According to GGA-PBE, BaZnSe2 in P3m1 (at 2 GPa) has an a-axis lattice constant of 4.346 Å, a unit cell dimension c of 7.914 Å, a density of 4.627 g cm⁻³, a mean nearest-neighbor separation of 2.613 Å, a shortest Ba nearest-neighbour distance of 2.985 Å and a longest Ba–neighbour distance in the first coordination sphere of 3.174 Å.